First-principles data

1. fluorinated m-HfO2(-111) slab with 18.3 F atoms per nm² of surface, Cl atom (bonded to Si, and to Hf of the surface) of intact adsorbed SiMe3Cl, at a coverage of 0.76/nm²: PBEsol ΔSCF on r²SCAN+rVV10 geometries (remark: not checked against measurements; the surface is metastable, as it has a lower form; a bond of the surface opens) core-level shift (CLS) of Cl 2p3/2 with respect to Cl bound to Si in the free chlorotrimethylsilane molecule 1.34 eV
2. H3O⁺-mediated hydrolysis of the Si–N bond of the SiO_xN_y model cluster Si(NHSiH3)(OSiH3)(OH)-NHSiH3 in water, 3 added explicit waters, c(etchant) = 1 mol/L, along the associative path: LC-ωPBE-D3(BJ)/SMD//B3LYP-D4 (remark: this method missed its lab check) ΔG of the reactant complex vs. separated reactants (25 °C) 24.6 kJ/mol, G(TS1) − G(separated reactants) for Si–O formation at 25 °C 51.1 kJ/mol, relative free energy ΔG of the adduct IM1 at 25 °C (separated reactants taken as zero) 34.2 kJ/mol, G_rel of intermediate 2 (adduct, 25 °C, reference: reactants at infinite separation) 49.3 kJ/mol, G(INT3, adduct) − G(separated reactants) at 25 °C 0.6 kJ/mol, relative Gibbs energy of TS4 (Si-N bond breaking, 25 °C, separated reactants set to zero) 26.7 kJ/mol
3. O/Cu(100), O areal density 1.7 nm⁻², minimum-energy site: r²SCAN+rVV10 on rescaled rev-vdW-DF2 geometries (remark: the same calculation in rev-vdW-DF2 missed its lab check on pure metals) ΔE_O = E(O*) − E(*) − [E(H2O, gas) − E(H2, gas)] 0.08 eV
4. product complex of the vapor-phase ligand redistribution GaF3 + BCl3 → GaClF2 + BCl2F, S = 0: r²SCAN-D4//ωB97X-D3(BJ) (remark: not checked against measurements) 298 K enthalpy referenced to the isolated reactants -128.3 kJ/mol
5. reaction TiCpCl3* → TiCpCl2* + Cl* on Si-terminated C54-TiSi2(111) precovered with 18.4 Si per nm², surface cell area 1.36 nm²: harmonic transition-state theory on rev-vdW-DF2 (remark: this method missed its lab check on clean surfaces' barriers; the surface itself rearranges; the layer rearranges into a lower form than its reference; an adsorbed state may be short-lived; the layer is metastable; only an estimate, as no saddle converged; may be too fast, as any rise to the separated fragments isn't counted; a reactant or product has no intact minimum) base-10 logarithm of the per-site reverse rate constant in s⁻¹ at 300 °C and unit coverages -0.2
6. low-density non-crystalline InGaZnO4 (mass density 4.75 g/cm³), O atom (bonded to 1 In, 1 Ga and 1 Zn; 2.32 Å from the defect) at interstitial H (charge -1; as a hydroxyl; nearest metals In at 2.5 Å, Zn at 2.5 Å, In at 2.8 Å, Ga at 2.9 Å and In at 3.0 Å): LAK on r²SCAN geometries (remark: such values missed their lab check; a learned potential made the glass; metals trap two of the electrons, and in HSE06 such forms are almost never as stable as charge +1) electric quadrupole coupling constant C_Q of the O-17 nucleus 4.80 MHz
7. alpha-quartz silica (P3_221, no. 154), aluminum–carbon complex (Al_{Si}–C_{O}), charge state +1, C1 symmetry: HSE06 at r²SCAN's lattice C-O bond distance at the defect site 1.277 Å
8. reaction Ru(cymene)(chd)* → Ru(cyclo[C(CH(CH3)2)CHCHC(CH2)CHCH])(chd)* + H* on Ru(0001) precovered with 5.0 H per nm², 1.59 nm² cell, chd: 1,3-cyclohexadiene, cymene: p-cymene: rev-vdW-DF2 (remark: this method missed its lab check on clean surfaces' barriers; the search may have missed a lower arrangement of the layer; any barrier to entering the layer is left out) transition-state energy relative to the gas-phase reactant -1.38 eV
9. a-InGaZnO (In:Ga:Zn = 3:2:1), Ga atom (bonded to 4 O; 3.75 Å from the defect) at an O vacancy (charge +2; the missing O was bonded to 2 In, 1 Ga and 1 Zn; nearest metals Zn at 2.5 Å, In at 2.8 Å, Ga at 2.8 Å, In at 3.3 Å and In at 3.5 Å): HSE06 on r²SCAN geometries (remark: such values missed their lab check; a learned potential made the glass; includes a lasting rearrangement of the glass) ⁷¹Ga quadrupolar coupling constant C_Q -16.0 MHz
10. Si0.5Ge0.5(100) 2×1 with a single H bonded to each dimer atom, etch step (*Ge)2(*SiH)GeH + HF(g) → (*Ge)2(*SiH)GeF + H2(g) (HF replacing H), 1.22 nm² surface cell: HSE06-D3(BJ)//r²SCAN+rVV10 (remark: not checked against measurements; one random arrangement of the alloy) adsorption energy E_ads prior to reaction, with negative values for exothermic adsorption -0.19 eV, reaction energy from the separated reactants to the separated products -0.21 eV, reaction energy with products still adsorbed, relative to the separated reactants -0.29 eV, reaction energy of the product desorption step 0.08 eV
11. monoclinic HfO2(001) on amorphous SiO2, O atom (bonded to 1 H at 0.96 Å, 1 Si at 1.83 Å and 1 Hf at 2.19 Å; bonded to the added H; 0.7 Å into the amorphous SiO2 from the interface) at interstitial H (charge +1; 1.5 Å into the amorphous SiO2 from the interface) in a stack: r²SCAN ΔSCF on HSE06 geometries (remark: atoms' shifts narrowly missed their lab check; one small model of the interface) XPS binding-energy shift of O 1s from the same atom's defect-free value 2.48 eV
12. gaseous CHF3, 10 Pa mixed with 100 Pa of N2: unimolecular rate theory on CCSD(T)//PBE0-D3(BJ) (remark: the same calculation in ωB97M-V missed its lab check on main-group rates) log10 k_uni (k_uni in s⁻¹, summed over all one-step decomposition channels) at 100 °C -29.4, log10 k_uni (k_uni in s⁻¹, summed over all one-step decomposition channels) at 200 °C -20.4, log10 k_uni (k_uni in s⁻¹, summed over all one-step decomposition channels) at 300 °C -14.7, log10 k_uni (k_uni in s⁻¹, summed over all one-step decomposition channels) at 400 °C -10.6
13. wurtzite AlN co-doped with Mg (8.33% of cation sites) and Si (8.33% of cation sites), σ = 0, single SQS configuration, Al40Mg4Si4N48: GGA-PBEsol stiffened longitudinal acoustic velocity along c 10.59 km s⁻¹
14. wurtzite Al0.75Sc0.25N with Hf on 4.17% of the cation sites and C on 4.17% of the anion sites, stress-free, one quasi-random Al34Sc12Hf2C2N46 cell: r2SCAN meta-GGA basal-plane static dielectric constant at fixed strain 9.39, εzz (static, z ∥ c) at constant strain 13.64
15. amorphous ternary oxide containing indium and gallium in a mole ratio of 1 to 1, O atom (bonded to 2 In and 1 Ga; 3.60 Å from the defect) at an O vacancy (charge +2; the missing O was bonded to 1 In and 2 Ga; nearest metals Ga at 2.3 Å, Ga at 2.3 Å, Ga at 2.6 Å, Ga at 2.8 Å and In at 3.1 Å): r2SCAN meta-GGA (remark: such values missed their lab check; a learned potential made the glass) electric quadrupole coupling constant C_Q of the O-17 nucleus 6.03 MHz, quadrupolar asymmetry parameter ηQ 0.41
16. non-crystalline Si3N4 with 4.3 surface NH2 and 4.3 surface NH per square nanometer, Mo(CO)6 adsorbed on a full inhibitor layer of CF3COOH (bound by CF3COOH + NH2* → C2O2F3* + NH3; 3.4 per nm²), 1.16 nm² supercell: r²SCAN+rVV10 (remark: one patch of a glass that a learned potential made; the slab has a lower form) closest C···F contact, C of the molecule to F of an inhibitor 2.77 Å, height of the precursor Mo atom above the topmost heavy atom of the undisturbed layer 0.0 Å, net charge of the adsorbed molecule by Bader charge analysis 0.01 e